Computed values

crystal	space group	theory	remark	energy of mixing ΔE_mix (reference states: TiVO4 and TiTaO4, both in space group Pc) [meV/atom]
Ti2TaVO8	P1, No. 1	GGA-PBEsol	doubtful: it includes the strain energy of another functional's geometry	-35.70